First-principles data

Crystal	Symmetry	System	Functional	Remark	Result	experiment
HfTi4C2N3	R3m	P substituting for C (next to 6 Ti), 1 in 8	HSE	-	substitution energy 1.8 eV	-
hexagonal GeMn₃Nb₂	P6₃/mmc	-	LDA	-	mean density of states in a window of roughly ±0.4 eV centred on EF 1.180 states/eV per atom; electron spin polarization in an energy window around EF 37.67 %; largest single-site spin moment (m_max) 0.861 μB	-
monoclinic Au₃La₂Pd₂	C2/m	(001) surface plane, 20.1 Å slab	LDA	doubtful: it includes the strain energy of another functional's geometry	surface energy 1.4 J m-2	-
LiAuS2	C2/m	-	MS1	-	ΔHf -0.6 eV atom⁻¹	-
trigonal FeTaTe₂	P3m1	-	rVV10	-	mean atomic volume 25 Å3/atom	-
ilmenite CdO₃Sn	-	Re at the Cd position, 1 out of 8	r²SCAN	doubtful	calculated max. energy gap near EF 1.484 eV	undoped CdO3Sn (ilmenite, R-3): band gap 3.07 eV
orthorhombic S₂Si	-	Li at the Si position, 1 out of 12	r2SCAN+D3(BJ)	-	a 5.426 Å; lattice parameter b 9.944 Å; c lattice constant 5.354 Å; relative change in volume per atom -0.832 %	-
monoclinic Nb₂Se₄V	C2/m	(010) surface plane, 8.6 Å slab	BEEF-vdW	not the ground state; doubtful: it includes the strain energy of another functional's geometry	surface energy 1.0 J m-2	-
SrPb2F6	Immm	(110) surface, 10.1 Å film	GGA-PBEsol	-	valence band maximum below the vacuum level 6.6 eV	-
Bi3SbSe6	P21/m	-	GGA-PBEsol	doubtful	hole effective mass mh* harmonically averaged over directions 0.388 mₑ	-
tetragonal MgTiZn	P4/nmm	(001) surface plane, 10.3 Å slab	MS-B86bl	doubtful: it includes the strain energy of another functional's geometry	surface energy 0.7 J m-2	-
tetragonal AgPd₅Si	P4/mmm	Mg at the Ag position, 1 out of 4	GGA-PBEsol	-	mean density of states in a window of roughly ±0.4 eV centred on EF 0.559 states/eV per atom	-